Calculated properties

crystal & symmetry & functional & calculated density [g/cc] & cohesive energy (E$_{coh}$) [eV per atom] & D(E$_F$) [per eV per atom] \\
\hline
Ti4AlSnB3N & P-6m2 & DFT (r2SCAN) & 5.19 & 5.90 & 0.334 \\